First-principles data

r2SCAN+U run on Ba2UMoO6 (space group Fm-3m) finished: Bader partial charge averaged over Ba sites = 1.59 e, Bader partial charge averaged over U sites = 2.73 e, Bader partial charge averaged over Mo sites = 1.99 e, Bader partial charge averaged over O sites = -1.32 e
DFT (r2SCAN) run on Nb3W2B6 (space group Cmmm) finished: Bader partial charge averaged over Nb sites = 1.30 e, Bader partial charge averaged over W sites = 0.63 e, Bader partial charge averaged over B sites = -0.86 e
DFT (r2SCAN) run on Mg4PdAu3 (space group R-3m) finished: Bader partial charge averaged over Mg sites = 1.61 e, Bader partial charge averaged over Pd sites = -1.37 e, Bader partial charge averaged over Au sites = -1.69 e
DFT (r2SCAN) run on Ba2Cu3GaSn4 (space group P-4m2) finished: Bader partial charge averaged over Ba sites = 1.23 e, Bader partial charge averaged over Cu sites = -0.35 e, Bader partial charge averaged over Ga sites = -0.15 e, Bader partial charge averaged over Sn sites = -0.31 e